Calculations on the gas-phase reaction Al(CH3CH(CH3)O)I2 → AlHI2 + CH3C(CH3)O with CCSD(T)//PBE0-D3(BJ) (remark: the same calculation in ωB97M-V missed its lab check on main-group barriers; the saddle lies below the separated products) yield an activation enthalpy ΔH‡ at 298 K, one step of 128.8 kJ/mol.